monoclinic hafnium dioxide, C–Sc complex (C_{O}–Sc_{Hf}), charge +2, spin 1/2, on the O site with 3 Hf at a mean 2.08 Å, about C1 symmetry, nucleus: Sc with 6 O at 2.04 to 2.24 Å and 1 C at 2.65 Å, part of the defect, 2.65 Å from the atom with the most spin by HSE06 => ∫(ρ↑ − ρ↓) dV over the atom's Voronoi cell 0.002 electrons, N_d↑ − N_d↓ in the atom's PAW sphere 0.001 electrons
reaction MoCp(CO)2(NO)* + O* → Mo(cyclo[CCHCHCHCH])(CO)2(NO)* + OH* on Mo(321) by harmonic transition-state theory on optB88-vdW//rev-vdW-DF2 (remark: the same calculation in rev-vdW-DF2 missed its lab check on barriers; an adsorbate's ring lies on the surface, and has nearly left its metal) => log10 of the reverse rate constant in s⁻¹ at 300 °C, per site at unit coverages -1.7
TiF4 adsorbed on Al-terminated Al3Ti(110) precovered with 5.7 C2H5 per nm², 1.4 nm² cell by RPBE//rev-vdW-DF2 (remark: the same calculation in rev-vdW-DF2 missed its lab check on clean surfaces; the surface itself rearranges; the layer rearranges into a higher form than its reference, and a lower one may exist; an adsorbed state may be short-lived) => chemisorption or physisorption energy (negative if bound) 1.35 eV, ΔΔE_ads vs. clean surface (positive = weaker binding) 2.59 eV
bare rutile TiO2(110), ordered monolayer of the thiol C6H5F9S (R-SH → RS* + H*, R = 1H,1H,2H,2H-perfluorohexyl, H* on a surface anion), 3.49 molecules per nm², 2 per cell by optB88-vdW on rev-vdW-DF2 geometries (remark: not checked against measurements; sensitive to the slab's thickness; protons moved, so the layer isn't quite the equation's product) => reaction energy per molecule relative to the uncoated surface and gas-phase molecules (negative = favorable) -1.63 eV
the reaction Ir(C2H4)2(acac)(g) + 9/4 CH3OH(g) → Ir(s) + 2 CH2CO(g) + 9/4 CO(g) + 5 CH4(g), acac: acetylacetonate by rev-vdW-DF2 (remark: this method missed its lab check, putting depositions too far uphill) => ΔE_el for the reaction 0.76 eV, reaction free energy at 200 °C with each gas at 1 bar -4.08 eV, reaction free energy at 300 °C with each gas at 1 bar -4.96 eV, reaction free energy at 400 °C with each gas at 1 bar -5.82 eV
MoO2Cl2 on 4H-SiC(000-1) terminated by one H atom per surface C atom, molecular adsorption, coverage 1.02 nm⁻² by r2SCAN+rVV10 in VASP (remark: not checked against measurements; the gap nearly closes, so it's sensitive to the cell and method) => E_slab+ads − E_slab − E_ads,free -0.39 eV
otherwise H-covered Si(001)-2×1, reaction GeCl3* + H* → GeCl2* + HCl(g) (elimination from an adsorbed fragment; the group's Cl leaves with the other site's H) at neighbouring atoms of two dimers in one row (Ge-GeCl3 and Ge-H), 2.36 nm² cell by HSE06-D3(BJ)//r2SCAN+rVV10 (remark: its k-points omit Γ, so the gap may be too wide; the path's product lies well above the lowest) => calculated thin-slab E_g including surface states after reaction and desorption of any gaseous byproduct 0.91 eV, top of the slab's occupied states referenced to vacuum after the step once any gaseous product has left -5.55 eV, slab LUMO energy relative to vacuum after the reaction step (any gaseous product removed) -4.64 eV
amorphous Ga-Zn oxide (Ga:Zn = 2:1), Ga atom (bonded to 4 O; 3.99 Å from the defect) at interstitial H (charge -1; as H on metal; nearest metals Ga at 1.6 Å, Ga at 2.5 Å, Ga at 2.9 Å, Ga at 3.0 Å and Ga at 3.2 Å) by r²SCAN (remark: such values missed their lab check; a learned potential made the glass; usually not the lowest form at this charge) => nuclear quadrupole coupling constant C_Q of ⁷¹Ga 13.6 MHz, asymmetry parameter of the nuclear quadrupole interaction 0.78
wurtzite aluminium nitride, C–O complex (C_{N}–O_{N}), charge 0, Cs symmetry, atom: the defect's C, with 4 Al as neighbours by r²SCAN => single-atom spring constant k_max along the stiffest direction with all other atoms clamped 27.6 eV/Å², on-site force constant along the intermediate principal axis (all other atoms fixed) 25.3 eV/Å², minimum principal value of the onsite force-constant tensor Φ_ii (all other atoms clamped) 24.2 eV/Å²
low quartz (silicon(IV) oxide), Al–S complex (Al_{Si}–S_{O}), charge 0, spin 1/2, about C1 symmetry, nucleus: O with 2 Si at 1.59 to 1.62 Å, 3.02 Å from the atom with the most spin by HSE06 => l = 1 component of the spin population in the atom's PAW sphere 0.022 electrons
H adatom on the mixed Al/Ru-terminated RuAl(110) surface, least strongly bound atom of the H adlayer (10.5 nm⁻², 8 per cell), lowest-energy site, other adatoms remaining on the surface by rev-vdW-DF2 => vertical offset of H above the highest atoms of the clean substrate 1.36 angstrom, distance between H and the closest Ru atom 1.64 angstrom, distance from H to its nearest H neighbor in the adlayer 2.16 angstrom, Bader charge on H -0.24 e
Rh adatom on a free-standing 1T-ZrS2 monolayer with a nearest-neighbour S divacancy across the layer, one vacancy in the top and one in the bottom face, activated state for permeation through the membrane by r2SCAN+rVV10 => normal distance to the central plane of the 2D layer 0.82 angstrom, ΔE_def(sheet) 0.66 eV
bimolecular gas-phase exchange SnCl2 + Ga(CH3)3 → Sn(CH3)Cl + Ga(CH3)2Cl by PW6B95-D3(BJ)//ωB97X-D3(BJ) (remark: not checked against measurements) => enthalpy of reaction at 298 K 8.3 kJ mol⁻¹
Ti(0001) clean surface, reaction ZnEt2 → ZnEt* + Et* (dissociative adsorption), A = 1.19 nm² per surface cell by r2SCAN+rVV10 (remark: r2SCAN+rVV10's magnetism here may be an artefact) => TS bond length of the Zn–C bond that is cleaved 2.95 angstrom, lower-bound estimate of the transition structure's imaginary frequency 59 cm^-1
θ-TaN(0001), with a full layer of NH in the places of the next N, reaction N-H* + Ta(NtBu)(NEtMe)3 → N-Ta(NtBu)(NEtMe)2* + HNEtMe (first ligand exchange), A = 0.89 nm² per surface cell by r2SCAN+rVV10 (remark: crowded by its periodic images; its electronic state is in doubt) => transition-state Bader charge of the reacting H atom 0.49 e, transition-state Bader charge of the reacting Ta atom 2.56 e
zircon-type ZrSiO4, Cu at the Zr position, under the most favourable growth conditions for the dopant, Δμ_Cu = -0.47 eV and Δμ_Zr = -9.29 eV relative to the elemental phases by r2SCAN with HSE06 band edges (remark: not checked against measurements) => formation energy in the +1 charge state with the Fermi level at the valence band maximum 4.21 eV, formation energy in the -1 charge state with the Fermi level at the valence band maximum 6.06 eV, formation energy in the -2 charge state with the Fermi level at the valence band maximum 8.17 eV, midgap formation energy 1.72 eV
Hf0.5Zr0.5O2 in the tetragonal P42/nmc structure with Al replacing 12.5% of the cations, charge-balanced by vacancies on 3.12% of the O sites, in-plane lattice fixed to the polar phase's (001) plane at +2% biaxial strain, most stable orientation of this phase, one Hf14Zr14Al4O62 special quasirandom structure by r2SCAN+rVV10 (remark: the tetragonal cell is distorted, and is tetragonal only on average) => mean bond length of hafnium atoms 2.119 angstrom, mean bond length of zirconium atoms 2.153 angstrom
bare Al(111) surface, ordered monolayer of the carboxylic acid C12H22O2 (R-COOH → RCOO* + ½ H2, R = undec-10-enyl), molecules packed at 4.84 per nm², 1 to a cell by optB88-vdW on rev-vdW-DF2 geometries (remark: not checked against measurements; a thicker slab binds a little more weakly) => reaction energy per molecule relative to the uncoated surface and gas-phase molecules (negative = favorable) -3.08 eV
beta-gallia [No. 12], C–H complex (C_{O}–H_{i}), O sublattice position coordinated by 3 Ga atoms, mean separation 1.91 Å, total spin magnetization 1 μB (charge state 0), 0 μB (charge state -1) by r²SCAN (remark: one charge is never the lowest (negative U); the host also self-traps holes; such barriers missed their lab check, and real ones can be far lower) => height of the crossing point above the initial-state minimum in the configuration coordinate diagram, hole capture at q = -1 0.18 eV, Marcus hole-capture barrier, q = -1 0.12 eV
sphalerite zinc monoselenide, Al at the Zn position, defects of charge +1 at 1 × 10²⁰ cm⁻³, no scattering by free electrons or holes by r2SCAN + T-matrix and Boltzmann transport (remark: this method missed its lab check on dopants that give free carriers; the defect's scattering is probably a little low) => lattice contribution to the thermal conductivity at 200 K 24.3 W/mK, lattice contribution to the thermal conductivity at 400 K 11.7 W/mK, lattice contribution to the thermal conductivity at 600 K 7.40 W/mK
hexagonal TiB2 (titanium diboride) [No. 191], Pt diffusion via vacancies, substitutional on the Ti site, paired with V_Ti by RPBE on r2SCAN geometries (remark: the same calculation in r2SCAN missed its lab check; may not be converged with the cell's size) => activation energy of diffusion at a fixed vacancy concentration 4.39 eV
amorphous mixed oxide of indium, gallium and zinc in the atomic proportions 2:3:1, O atom (bonded to 1 In and 2 Ga; 3.77 Å from the defect) at interstitial H (charge -1; as a hydroxyl; nearest metals Zn at 2.4 Å, Ga at 2.6 Å, In at 2.7 Å, In at 2.8 Å and Ga at 3.0 Å) by LAK on r2SCAN geometries (remark: such values missed their lab check; a learned potential made the glass; it may ionize in a larger cell; metals trap two of the electrons, and in HSE06 such forms are almost never as stable as charge +1) => NQCC C_Q for ¹⁷O 5.02 MHz
the aqueous cleavage of the Si-Ge bond of Si(OH)2-Ge on an edge of a ten-atom cage cut from silicon and capped with H, as on a (100) face, with Si elsewhere (a cluster model of SiGe) by HF, 3 further explicit waters, etchant at 1 mol/L, associative path by PBE0-D3(BJ)/SMD//B3LYP-D4 (remark: this method missed its lab check; the change with temperature is unreliable; ωB97M-V's barriers for Ge and SiGe are far above those from measured etch rates) => log₁₀(k_TST/s⁻¹) per bond (80 °C, [etchant] = 1 M) 3.4
the gas-phase dissociation Sn(OEt)4⁺ (rearranged) → Sn(OEt)3⁺ + OEt by ωB97M-V//ωB97X-D3(BJ) (remark: not checked against measurements; a structure keeps a stray imaginary mode) => 0 K dissociation energy 2.05 eV
BP (F-43m) with Sn on 6.25% of the B sites (2.7×10²¹ cm⁻³), periodic array of neutral dopants, at the undoped r2SCAN lattice by r²SCAN (remark: not checked against measurements) => SOC-induced change in E_F − E_CBM (undoped host, rigid-band approximation, same electron concentration) 0.000 eV
baddeleyite (zirconium oxide), Cl–H complex (Cl_{O}–H_{i}), charge -1, at a 3-fold site of O, C1 symmetry, atom: the defect's H, with 2 Zr and 2 O as neighbours by r²SCAN => ω_E (stiffest axis, all other atoms clamped) 1530 cm^-1, Einstein wavenumber along the intermediate principal axis (all other atoms fixed) 1124 cm^-1, Einstein wavenumber along the softest principal axis (all other atoms fixed) 876 cm^-1
cubic gallium monoarsenide, Ga–H complex (Ga_{As}–H_{i}), charge 0, spin 1/2, about Cs symmetry, nucleus: Ga with 1 H at 1.69 Å and 3 Ga at 2.37 to 2.57 Å, part of the defect and with the most spin by DD-PBE0 on HSE06 geometries => ∫(ρ↑ − ρ↓) dV over the atom's Voronoi cell 0.194 electrons
gas-phase reaction CH3CH2NH2 → CH2NH2 + CH3 by ωB97M-V//PBE0-D3(BJ) (remark: not checked against measurements) => reaction enthalpy at 298 K 343.1 kJ mol⁻¹
4H-SiC (P63mc) with Se on 1.56% of the C sites (7.6×10²⁰ cm⁻³), periodic array of neutral dopants, site beside 4 Si (hexagonal), at the undoped r2SCAN lattice, site symmetry m, no spin-orbit coupling by HSE06 on r2SCAN geometries (remark: not checked against measurements; another form is close in energy, and other methods may prefer it) => shift with doping of the lowest-lying state of the split conduction band minimum (CBM) -1.164 eV, spectral weight (split conduction band edge, lowest level) 12 %, energy of the second-lowest split conduction-band-edge level in the doped crystal relative to the undoped edge -0.096 eV, spectral weight (split conduction band edge, 2nd-lowest level) 16 %, ΔE on doping (3rd-lowest sublevel of the split CB edge) -0.024 eV, spectral weight of the third-lowest split conduction-band-edge level 59 %
amorphous mixed oxide of indium, gallium and zinc in the atomic proportions 1:1:2, Ga atom (bonded to 4 O; 2.80 Å from the defect) at interstitial H (charge -1; as a hydroxyl; nearest metals Ga at 2.3 Å, Zn at 2.5 Å, Ga at 2.5 Å, Ga at 2.8 Å and Zn at 3.0 Å) by r²SCAN (remark: such values missed their lab check; a learned potential made the glass; metals trap two of the electrons, and in HSE06 such forms are almost never as stable as charge +1; includes a lasting rearrangement of the glass) => nuclear quadrupole coupling constant C_Q of ⁷¹Ga -13.2 MHz, asymmetry parameter of the nuclear quadrupole interaction 0.88
wurtzite AlN with Ca on 4.17% of the cation sites and Ge on 4.17% of the cation sites, stress-free, one quasi-random Al44Ca2Ge2N48 cell, uniform polarization reversal through the layered hexagonal structure by r2SCAN+rVV10 => average relative displacement of anions and cations on polarization reversal 1.185 angstrom, mean effective charge of an anion over its switching displacement -2.98 e
polar orthorhombic (Pca21) HfO2 with Ca on 3.12% of the cation sites, compensating vacancies on 1.56% of the O sites and uncompensated vacancies on 3.12% of the O sites, stress-free, one quasi-random Hf31CaO61 cell by HSE06 on r2SCAN+rVV10 geometries (remark: not checked against measurements) => calculated energy gap (counting any defect levels) 2.30 eV